DFT results

ordered AlP₀.₇₅Sb₀.₂₅ [R3m, rhombohedral], Ge atom occupying an Al lattice site (site 4 of 4), site fraction 1/16 by rVV10 => density of states within about 0.4 eV of the Fermi level 0.112 states/eV per atom
(112̄0) h-BN-type MgO surface, film thickness 7.0 Å by PBE => electron affinity 2.25 eV [measured: MgO (Fm-3m): electron affinity = 1 eV]
L12 NiPd₃ by MEAM (force field) => bulk modulus 191 GPa
ordered Hf₀.₅Zr₀.₅Ge₂SiO₈ [C2/m, monoclinic] by PBEsol => formation energy -2.40 eV/atom
ScFeCl₆ [R3, rhombohedral] by rev-vdW-DF2 => lattice constant a 6.181 Å, lattice constant c 17.33 Å, density 2.724 g/cm³, mean distance to the nearest neighbour 2.408 Å, mean spacing of the layers 5.777 Å
Bi3SbTe6 [Cm], neutral Te vacancy (site 5 of 6), 30-atom cell, from the pure elements by PET-OMat-S+D3(BJ) (machine-learned potential) => formation energy 1.97 eV
(112̄0) Cs₃HBr₂ surface [P6̄m2, hexagonal], film thickness 9.8 Å by PBE+D3 (remark: doubtful: it includes the strain energy of another functional's geometry) => surface energy 0.25 J/m2
(112̄0) ordered Ga₀.₆Al₀.₄P surface [R3m, rhombohedral], film thickness 3.9 Å by PBE => ionization potential 5.77 eV
(112̄0) Nb₂CN surface [P3m1, trigonal], film thickness 9.8 Å by PBE (remark: doubtful: it includes the strain energy of another functional's geometry) => surface energy 1.46 J/m2
TiPBr [P3m1, trigonal], freestanding sheet, 2L by rVV10 (remark: doubtful) => electron affinity 4.35 eV
ZrTaS₄, neutral S on the Ta site in a sheet, 36-atom cell, chemical potentials of the pure elements by PW91 (remark: doubtful: it includes the strain energy of another functional's geometry) => formation energy 4.87 eV
(010) ordered Zr₀.₅Ti₀.₅C surface [Pmmn, orthorhombic], film thickness 4.5 Å by PBE (remark: doubtful) => density of states within about 0.2 eV of the Fermi level 0.148 states/eV per atom